Simulation summary

[r2SCAN molecular dynamics] H-passivated 2×1 Si(100) surface with each dimer atom capped by a single H, one impact of a neutral 25 eV Ar atom, incident along the normal, on a line that passes 1.92 Å from Si 1.2 Å below the top and 0.14 Å from Si 2.5 Å below the top, slab at 0 K, depths below the host's highest atom, negative above it (remark: one trajectory, not a mean): projectile's kinetic energy 40.2 fs into the simulation = 5.22 eV, projectile's kinetic energy 42.1 fs into the simulation = 3.12 eV, projectile's kinetic energy 166.7 fs into the simulation = 0.07 eV, projectile's kinetic energy 292.1 fs into the simulation = 0.14 eV, projectile's kinetic energy 417.5 fs into the simulation = 0.03 eV, projectile's kinetic energy 542.9 fs into the simulation = 0.01 eV
[r2SCAN molecular dynamics] clean (100)-oriented tungsten surface, one impact of a neutral 25 eV He atom, incidence along the surface normal, impact parameters of 1.46 Å and 1.59 Å with respect to two first-layer W atoms, surface temperature 0 K, depth counted downward from the top host atom (remark: one trajectory, not a mean): projectile's kinetic energy 0.4 fs into the simulation = 24.79 eV, projectile's kinetic energy 2.3 fs into the simulation = 24.64 eV, projectile's kinetic energy 4.1 fs into the simulation = 24.23 eV, projectile's kinetic energy 6.1 fs into the simulation = 23.22 eV, projectile's kinetic energy 8 fs into the simulation = 20.53 eV, projectile's kinetic energy 10.2 fs into the simulation = 17.51 eV